Computed values

formula  space group  system  functional  remark  result
Zr6BI12  R-3  neutral native boron interstitial (B_{i}), 38-atom cell, from the pure elements  LDA  doubtful: it includes the strain energy of another functional's geometry  formation energy 1.01 eV
Zr2Ni2Au  P4/mbm  -  EAM (force field)  doubtful: it relaxed to a cell whose proportions differ from the given one's by over 8%; without LO-TO splitting  highest Γ-point phonon frequency 275 cm-1
La2AuGe  Fm-3m  (110) surface, 10.5 Å film  r2SCAN  -  surface energy per unit area 0.76 J/m²
IrAg2CuAl4  P3m1  nickel incorporated on the iridium sublattice (NiIr), 1 in 4  r2SCAN+rVV10  -  near-Fermi-level density of states (DOS, window half-width ≈ 0.4 eV) 0.220 states/eV per atom